Simulation summary

## trigonal NaInS$_{2}$ (P3m1, no. 156)
DFT (r2SCAN) results
electron band mass: 0.22 mₑ

## L10 PtPd (P4/mmm)
PET-MAD-S 1.6 (machine-learned potential) results
energy relative to the CuPt-type phase: 18.94 meV/atom